Simulation summary

formula & case & functional & remark & result \\
\hline
α-cristobalite SiO2(101) with 4.9 single silanols per nm² & etch step (*NH)(*O)2SiF + H2O(g) → (*O)2SiF(OH)···*NH2 (H2O adding across the Si-N back bond; NH in place of one of the site's O neighbours), 1.63 nm² cell & RPBE//r2SCAN+rVV10 & r2SCAN+rVV10 missed its lab check on barriers & activation energy Ea, referenced to the adsorbed state 1.57 eV; TS energy relative to separated reactants 1.24 eV; reverse activation energy 0.82 eV \\
hydroxylated monoclinic HfO2(-111), with 2.3 terminal OH and 2.3 bridging OH per nm² & reaction O-H* + Sb(OEt)3 → O-Sb(OEt)2* + EtOH (first ligand exchange), 1.31 nm² cell & HSE06-D3(BJ)//r2SCAN+rVV10 & r2SCAN+rVV10 missed its lab check on barriers; crowded by its periodic images; other bonds change too; the saddle may be that of another motion & Ea (relative to the adsorbed state) 0.56 eV; transition state energy with respect to the isolated reactants -2.06 eV; reverse activation energy from the adsorbed products 0.34 eV \\
bare Au(111) surface & reaction N2H4 → NHNH2* + H* (dissociative adsorption), 1.16 nm² cell & rev-vdW-DF2//r2SCAN+rVV10 & r2SCAN+rVV10 missed its lab check on barriers & Ea (relative to the adsorbed state) 1.61 eV; transition state energy with respect to the isolated reactants 0.87 eV; reverse activation energy 0.18 eV; overall barrier height, largest energy difference between any state and a later, higher one 1.61 eV \\
amorphous Ta2O5 with an areal OH density of 4.7 groups/nm² & reaction O-H* + AlCl3 → O-AlCl2* + HCl (first ligand exchange), 1.27 nm² cell & ωB97M-V//r2SCAN+rVV10 & r2SCAN+rVV10 missed its lab check on barriers; a higher saddle may lie on the way; one patch of a glass that a learned potential made; other bonds change too & Ea (relative to the adsorbed state) 1.18 eV \\
bare Ge(100), with buckled dimers (p(2×2)) & reaction SiCl4 → SiCl3* + Cl* (dissociative adsorption), 1.28 nm² cell & RPBE//r2SCAN+rVV10 & r2SCAN+rVV10 missed its lab check on barriers & Ea (relative to the adsorbed state) 0.61 eV; transition state energy with respect to the isolated reactants 0.93 eV; reverse activation energy 1.49 eV; overall barrier height, largest energy difference between any state and a later, higher one 0.93 eV \\
β-Si3N4(0001) with 6.0 F and 6.0 NH per nm² & ligand transfer F* + Si(CH3)3(NMe2) → NMe2* + SiF(CH3)3, which hands NMe2 to a top Si atom (originally bonded to 3 N and 1 F), 1.50 nm² cell & RPBE//r2SCAN+rVV10 & r2SCAN+rVV10 missed its lab check on barriers & activation energy Ea, referenced to the adsorbed state 3.25 eV; TS energy relative to separated reactants 3.63 eV; reverse activation energy from the adsorbed products 2.93 eV; largest cumulative energy rise from any state to a later one on the reaction and desorption pathway 3.63 eV \\
otherwise clean GaP(001)-2×4 with mixed dimers & reaction H2(g) + Cl* → H* + HCl(g) (exchange with a surface group; the molecule's H atom bonds to the surface group's Cl atom, and the rest of the molecule stays on the surface) at a surface Ga atom, a neighbouring P bears H, 2.36 nm² cell & HSE06-D3(BJ)//r2SCAN+rVV10 & not checked against measurements & forward barrier from the adsorbed state 1.19 eV; ETS relative to the separated reactants 1.12 eV; ΔE‡_rev (from an intermediate) 0.38 eV \\
bare α-Al2O3(0001) & reaction AlMe2* → AlMe* + Me* (further dissociation; following AlMe3 → AlMe2* + Me*; the grafted Al is bonded to three O of the surface), 1.37 nm² cell & r2SCAN+rVV10 & not checked against measurements & barrier height 0.02 eV; overall barrier height, largest energy difference between any state and a later, higher one 0.02 eV \\
otherwise adsorbate-free GaSb(110) surface & reaction C2H5* → H* + C2H4(g) (β-hydride elimination; the group's β H atom goes to a surface Sb atom that is three or more bonds from its site) at two bonded surface atoms (Ga-C2H5 and bare Sb), 1.58 nm² cell & HSE06-D3(BJ)//r2SCAN+rVV10 & not checked against measurements; its electronic state is in doubt & barrier height 1.75 eV \\
2×1-reconstructed Si(001), otherwise H-terminated & reaction GeH3Cl(g) → GeH3* + Cl* (dissociative adsorption) at neighbouring atoms of two dimers in one row (bare Si and bare Si), 2.36 nm² cell & r2SCAN+rVV10 & this method missed its lab check on barriers & Ea (relative to the adsorbed state) 0.15 eV; transition state energy with respect to the isolated reactants -0.28 eV; reverse activation energy 2.66 eV; overall barrier height, largest energy difference between any state and a later, higher one 0.15 eV \\
beta-ZrF4 (-111) & ligand transfer F* + In(CH3)3 → CH3* + InF(CH3)2, which hands CH3 to a top Zr atom (originally bonded to 6 F), 1.80 nm² cell & HSE06-D3(BJ)//r2SCAN+rVV10 & r2SCAN+rVV10 missed its lab check on barriers; a higher saddle may lie on the way; a ligand has nearly transferred in the adsorbed state; a lower path may exist; the barrier may be largely the molecule's release from another site; the saddle may be that of another motion & activation energy Ea, referenced to the adsorbed state 0.61 eV \\
InGaZnO4 (amorphous) & reaction In-O + NH3 → In-NH2 + H-O of one molecule with one In-O bond, at one 2.09 Å bond picked for a low transition state, with the attacked In bonded to 5 O, and the leaving O to 1 Zn and 2 In at angles of 93° and 132° to the bond & r2SCAN+rVV10 & barely checked against measurements; a learned potential made the glass; other bonds change too; probably about 0.2 eV too low, to judge by coupled cluster on molecules; the search is unsure in glasses with a metal; a higher saddle may lie on the way & reaction barrier measured from the molecule's most stable state beside the bond 0.74 eV \\
H-terminated InN(0001)-(2×2) with N adatoms & reaction Ga(CH3)3(g) + H* → Ga(CH3)2* + CH4(g) (exchange with a surface group; the molecule's C atom bonds to the surface group's H atom, and the rest of the molecule stays on the surface) at a surface N adatom, 1.30 nm² cell & RPBE//r2SCAN+rVV10 & not checked against measurements & activation barrier from an intermediate 1.75 eV; transition state energy with respect to the isolated reactants 0.75 eV; backward barrier from an intermediate 1.66 eV \\
NH2/OH/NH-terminated a-Si2N2O (1.7, 3.4 and 3.4 groups/nm², respectively) & etch step (*N)(*O)2Si(NH2) + HF(g) → (*N)(*O)2SiF + NH3(g) (HF replacing NH2), at the Si that starts bonded to O at 1.63, O at 1.64, N at 1.71 and N at 1.72 Å, whose 1.71 Å bond breaks, 1.18 nm² cell & r2SCAN+rVV10 & this method missed its lab check on barriers; its edge-sharing tetrahedra may be unusually reactive; one patch of a glass that a learned potential made; one site of one small amorphous model; the surface is metastable, as it has a lower form & forward barrier from the adsorbed state 0.58 eV; barrier height relative to the separated reactants -0.41 eV; reverse activation energy relative to the adsorbed products 1.05 eV \\
bare anatase TiO2(001) & etch step *TiBr3 + HBr(g) → *TiBr3-Br + H (on 1 O), where Br is shared with Ti (HBr splitting its H-Br bond; once the site has reacted with 3 HBr), 1.28 nm² cell & ωB97M-V//r2SCAN+rVV10 & not checked against measurements; a higher saddle may lie on the way; the saddle covers only a later part of the step; the surface is metastable, as it has a lower form & forward barrier measured from an intermediate 1.23 eV; TS energy relative to separated reactants 0.14 eV \\
ScF3(100) (5-fold-coordinated site) & ligand transfer F* + TiCl4 → Cl* + TiFCl3, which hands Cl to a top Sc atom (originally bonded to 5 F), 1.62 nm² cell & rev-vdW-DF2//r2SCAN+rVV10 & r2SCAN+rVV10 missed its lab check on barriers; a higher saddle may lie on the way; a lower path may exist & activation energy Ea, referenced to the adsorbed state 0.63 eV; TS energy relative to separated reactants -0.60 eV; reverse activation energy from the adsorbed products 0.03 eV \\